Simulation summary

At the r²SCAN with HSE06 band edges level, an Ag atom occupying a Ga lattice site in alpha-Ga₂O₃ in R3̄c (growth conditions chosen to minimise the dopant's formation energy, chemical potentials of 0 eV (Ag) and -3.53 eV (Ga) referenced to the elements) (remark: not checked against measurements) shows a formation energy in the +2 charge state with the Fermi level at the valence band maximum of -0.03 eV, a formation energy in the +1 charge state with the Fermi level at the valence band maximum of 1.14 eV, a formation energy in the 0 charge state with the Fermi level at the valence band maximum of 2.73 eV, a formation energy in the -1 charge state with the Fermi level at the valence band maximum of 5.51 eV, a formation energy in the -2 charge state with the Fermi level at the valence band maximum of 8.90 eV and a midgap formation energy of 2.73 eV.

At the optB88-vdW//rev-vdW-DF2 level, adsorbed CH₂CNH on Si-terminated TaSi₂(101̄2) (remark: the same calculation in rev-vdW-DF2 missed its lab check) shows an adsorption energy (negative values indicate binding) of -2.41 eV and a formation energy relative to CH₄(g), NH₃(g) and H₂(g) of 1.82 eV.

At the PBEsol ΔSCF on r²SCAN+rVV10 geometries level, an F atom (in F5Mo; bonded to Mo) of the adsorbed product of the step MoF6 → MoF5* + F* on bare Ru(0001) (coverage 0.99 per nm²) (remark: not checked against measurements; the product may have lower forms) shows a ΔBE(F 1s) vs. F bonded to Mo in MoF₆(g) (adsorbate-free surface work function Φ added) of -3.94 eV.

According to LAK on r²SCAN geometries, a Ga atom (bonded to 5 O at 1.86 to 2.09 Å) in amorphous indium gallium oxide with an atomic In:Ga ratio of 1:5 (defect-free quenched configuration #1) (remark: such values missed their lab check; a learned potential made the glass) has a ⁷¹Ga QCC (C_Q) of 19.4 MHz.

According to DFT-r2SCAN, a Zn atom (bonded to 4 O; 2.30 Å from the defect) at an O vacancy (charge 0; the missing O was bonded to 1 In and 3 Zn; nearest metals In at 1.7 Å, Zn at 1.8 Å, Zn at 1.9 Å, Zn at 2.3 Å and Zn at 3.4 Å) in amorphous indium zinc oxide with an atomic In:Zn ratio of 1:3 (remark: such values missed their lab check; a learned potential made the glass) has a ⁶⁷Zn C_Q of 25.7 MHz and a quadrupole asymmetry parameter η of 0.10.

At the DFT-r2SCAN level, a Pd atom occupying a Si lattice site in beta-Si₃N₄ (total magnetic moment 2 μB for q = 0 and 3 μB for q = -1) (remark: the spin is unsure; a lower electronic state was found; such barriers missed their lab check, and real ones can be far lower) shows an E_b,p (classical, CC diagram, q = -1 before capture) of 0.17 eV and a Marcus activation energy for hole capture by the defect in charge state -1 of 0.07 eV.

According to DFT-HSE06, an Au interstitial defect in GaN (ground-state configuration in each charge state) (remark: not checked against measurements) has a lowest eigenvalue of the elastic dipole tensor in charge state 0 (positive for lattice expansion) of 26.8 eV, a P_2 (q = 0), elastic dipole tensor eigenvalue with P_1 ≤ P_2 ≤ P_3 (positive for expansion) of 27.9 eV and a largest eigenvalue of the defect force-dipole tensor at charge 0 (positive when the defect expands the lattice) of 36.0 eV.

At the DD-PBE0 on HSE06 geometries level, a N atom occupying an O lattice site in ZnO (charge +2, spin 1/2, about Cs symmetry, nucleus: Zn with 4 O at 1.97 to 1.99 Å, 5.01 Å from the atom with the most spin, mean of 2 alike) (remark: this charge is never the stable one) shows a ⁶⁷Zn quadrupolar coupling constant C_Q of 3.14 MHz and a N↑ − N↓ in the atom's Voronoi cell of 0.001 electrons.

At the r²SCAN+rVV10 level, the reaction Si3H8(g) → Si2H5* + SiH3* (dissociative adsorption) at two bonded surface atoms (bare Si and bare Si) on hydrogen-passivated silicon (110) surface outside the reaction site (1.25 nm² supercell) shows a Si-Si distance at the transition state (a bond that the reaction forms, shorter of two) of 2.53 Å, a Si-Si distance at the transition state (a bond that the reaction forms, longer of two) of 2.56 Å, a d(Si–Si) at the TS (bond cleaved) of 2.48 Å and a lower bound on ν‡ (imaginary mode, absolute value) of 190 cm^-1.

At the a collision-limit estimate on PBE0-D3(BJ) level, the gas-phase reaction Ti(allyl)Cl3 → TiCl3 + allyl (remark: not checked against measurements) shows an upper bound on log10(k∞/s⁻¹) at 200 °C of 0.5, an upper bound on log10(k∞/s⁻¹) at 300 °C of 3.6 and an upper bound on log10(k∞/s⁻¹) at 400 °C of 5.8.

According to r²SCAN+rVV10, wz-Al₀.₆₇Sc₀.₃₃N:Mg,Hf with 2.08% Mg and 2.08% Hf as percentages of all cation sites (cell and ions relaxed to zero stress, single Al₃₀Sc₁₆HfMgN₄₈ SQS cell) has a (Z*_11 + Z*_22)/2 of Al, mean, with axis 3 along c of 2.64 e, a mean BEC of Al along c of 2.77 e, a (Z*_11 + Z*_22)/2 of Sc, mean, with axis 3 along c of 2.99 e, a mean BEC of Sc along c of 3.25 e, a (Z*_11 + Z*_22)/2 of Mg, mean, with axis 3 along c of 1.83 e and a mean BEC of Mg along c of 1.92 e.

At the r²SCAN+rVV10 level, polar orthorhombic (Pca21) Hf0.5Zr0.5O2 with Gd on 6.25% of the cation sites, Ge on 3.12% of the cation sites and compensating vacancies on 1.56% of the O sites (stress-free, one quasi-random Zr15Hf14Gd2GeO63 cell) shows an effective coordination number of Gd of 6.8, a mean bond distance of Gd to its bonded neighbours of 2.295 Å, an effective coordination number of Hf of 6.6, a mean bond distance of Hf to its bonded neighbours of 2.128 Å, an effective coordination number of Zr of 6.6 and a mean bond distance of Zr to its bonded neighbours of 2.141 Å.

According to r²SCAN+rVV10, the reaction [C5H4N]* + Mo(PhEt)2 → [C5H4N]Mo(PhEt)* + PhEt (Mo(PhEt)2 = bis(ethylbenzene)molybdenum) at a full inhibitor layer of pyridine (bound by pyridine → C5H4N* + ½ H2; 4.7 per nm²) on pristine W(110) (surface cell area 1.48 nm²) (remark: not checked against measurements; a structure isn't fully relaxed; from a constrained structure, not a true saddle) has a transition-state energy relative to the separated reactants of 4.33 eV.

At the optB88-vdW//rev-vdW-DF2 level, MoOI₄* → MoI₄* + O* on the Mo/Si-terminated (110) surface of tetragonal MoSi₂ (remark: this method puts whole depositions too far uphill) shows an energy change of the surface reaction, each species adsorbed on its own of -0.53 eV.

At the ωB97M-V//ωB97X-D3(BJ) level, dissociative ionization of gaseous RhCl(OH) to RhCl⁺ + OH + 2e⁻ by electron impact (remark: not checked against measurements) shows a thermochemical reaction threshold ΔE(0 K) of 11.93 eV.

According to DFT-HSE06, a B atom occupying a Cu lattice site in cuprite (Cu₂O) has a r_min(B–O), charge state q = +2 of 1.35 Å, a magnitude of the B displacement from its lattice site for defect charge +2 of 0.69 Å, a r_min(B–O), charge state q = +1 of 1.39 Å, a magnitude of the B displacement from its lattice site for defect charge +1 of 0.65 Å, a r_min(B–O), charge state q = 0 of 1.36 Å and a magnitude of the B displacement from its lattice site for defect charge 0 of 0.60 Å.

According to HSE06 on r²SCAN geometries, an O atom (bonded to 2 In and 1 Ga; 2.98 Å from the defect) at an O vacancy holding one H (charge -1; as H on metal; the missing O was bonded to 3 In; nearest metals In at 2.1 Å, In at 2.1 Å, In at 3.1 Å, In at 3.6 Å and Ga at 3.7 Å) in a-InGaZnO (In:Ga:Zn = 10:1:1) (remark: such values missed their lab check; a learned potential made the glass; it may ionize in a larger cell; metals trap two of the electrons, and in HSE06 such forms are almost never as stable as charge +1; includes a lasting rearrangement of the glass) has a ¹⁷O quadrupole coupling C_Q (eQV_zz/h) of 4.89 MHz.

According to PBEsol (partly with r²SCAN force constants) + T-matrix and Boltzmann transport, a C atom occupying a B lattice site in BN in F4̄3m (charge state q = 0, spin S = 1/2, defect density 1×10²⁰ cm⁻³) (remark: the same calculation in r2SCAN missed its lab check; leaves out scattering by the defect's spin or reorientation) has a κ_lat(200 K) of 1240 W/mK, a κ_lat(400 K) of 471 W/mK and a κ_lat(600 K) of 348 W/mK.

At the harmonic transition-state theory on RPBE//rev-vdW-DF2 level, CHCHO* → HCO* + CH* on Mo(321) shows a log10 of the forward rate coefficient in s⁻¹ at 200 °C of 4.0, a log10 of the forward rate coefficient in s⁻¹ at 300 °C of 5.6, a log10 of the forward rate coefficient in s⁻¹ at 400 °C of 6.7 and a base-10 logarithm of the per-site reverse rate constant in s⁻¹ at 300 °C and unit coverages of 4.5.

At the ωB97M-V//r²SCAN+rVV10 with a CCSD(T) cluster correction level, the reaction SiH4(g) + Cl* → H* + SiH3Cl(g) (exchange with a surface group; the two bonds swap partners) at a surface Ge atom next to Si on Si(001)-2x1:Cl (2.36 nm² supercell) (remark: not checked against measurements) shows an E_ads before reaction (negative = bound) of -0.16 eV.

At the ωB97M-V//ωB97X-D3(BJ) level, the gas-phase dissociative electron attachment e⁻ + TiHF2 → TiF2⁻ + H (remark: not checked against measurements) shows a thermochemical reaction threshold ΔE(0 K) of 1.72 eV.

At the RPBE on rescaled rev-vdW-DF2 geometries level, Zn_Cu in Cu(111) (site depth 4.1 Å) (remark: the same calculation in rev-vdW-DF2 missed its lab check on pure metals) shows an E_f(Zn_Cu) with respect to solid Zn and Cu of -0.21 eV.

According to r²SCAN+rVV10, the reaction Hf-O + HF → Hf-F + H-O of one molecule with one Hf-O bond in amorphous HfO2 (at one 2.01 Å bond picked as typical, with the attacked Hf bonded to 5 O, and the leaving O to 3 Hf at angles of 104° and 137° to the bond, in the product) (remark: a learned potential made the glass; other bonds change too; the molecule splits at another bond first; the attacked bond doesn't fully break) has a Hf···O separation of the attacked centre and the leaving atom of 2.18 Å, a separation between the Hf under attack and the incoming molecule's F of 2.04 Å, an interatomic distance between the reacting molecule's F and the migrating H of 3.50 Å and a distance d(O–H) between the leaving and transferred atoms of 0.97 Å.

At the DFT-r2SCAN level, a Ga atom (bonded to 4 O; 2.44 Å from the defect) at interstitial H (charge -1; as a hydroxyl; nearest metals Ga at 2.4 Å, In at 2.5 Å, In at 2.7 Å, In at 2.9 Å and In at 3.1 Å) in amorphous InGaZnO₄ (a-InGaZnO₄) (remark: such values missed their lab check; a learned potential made the glass; metals trap two of the electrons, and in HSE06 such forms are almost never as stable as charge +1; includes a lasting rearrangement of the glass) shows a ⁷¹Ga QCC (C_Q) of 21.0 MHz and a quadrupole asymmetry parameter η of 0.60.